DFT results

According to transition-state theory on rev-vdW-DF2//r²SCAN+rVV10 (no better than guessing on published processes), the initial uptake of tricarbonyl(trimethylenemethane)ruthenium after the inhibitor aniline (100 Pa; a layer with a one-molecule gap in each cell wherever it stays) on Cu2O(100) (native Cu oxide model, 5.6 bridging OH/nm²) vs. a-SiO2 (4.1 OH/nm²) (precursor at 10 Pa) (remark: this method missed its lab check on sticking probabilities; first steps on ideal surfaces, not a film's selectivity; one patch of a glass that a learned potential made; the reference surface relaxed to a lower form; the slab has a lower form; this approach missed its lab check on selectivity; uptake on oxidised Cu is rough) has a log₁₀ of the uptake-rate ratio of oxidized Cu to SiO2 at 150 °C of -14.5.